DFT results

1. cubic PbTiO3: PBEsol density 8.366 g/cm^3, mean nearest-neighbour (NN) spacing 2.121 Å, lattice parameter a 3.918 Å, average distance from the Pb site to its 12 nearest neighbors 2.771 Å [experiment: a = 3.96 Å (cubic perovskite); PbTiO3 (tetragonal, P4mm): density 7.95 g/cm³ (single crystal, 293 K)]
2. AgPbAlAs2 [Pmmm, no. 47]: LDA density 6.267 g/cm^3, mean nearest-neighbour (NN) spacing 2.648 Å, lattice parameter a 3.687 Å, lattice parameter b 4.865 Å, c 7.267 Å, average distance from the Ag site to its 4 nearest neighbors 2.674 Å
3. RbLuTi2O6 [Amm2, no. 38]: PBE density 5.991 g/cm^3, mean nearest-neighbour (NN) spacing 1.995 Å, lattice parameter a 7.712 Å, lattice parameter b 5.597 Å, c 5.807 Å, average distance from the Rb site to its 20 nearest neighbors 3.140 Å
4. L10 PdFe [P4/mmm, no. 123]: PBE density 9.740 g/cm^3, mean nearest-neighbour (NN) spacing 2.687 Å, lattice parameter a 2.709 Å, c 3.770 Å, average distance from the Pd site to its 12 nearest neighbors 2.695 Å [experiment: a = 2.73, c = 3.73 Å (L1_0, small primitive tetragonal cell)]